Calculated properties

TiSi₂ (Cmcm), substitutional Y on the Si site, the lowest of the inequivalent sites by r²SCAN → q_Bader(Y) 1.12 e, μ(Y) 0 μ_B, relaxation volume ΔV_rel 19.2 Å3, d_min(Y-Si) 2.74 Å, d_min(Y-Ti) 2.75 Å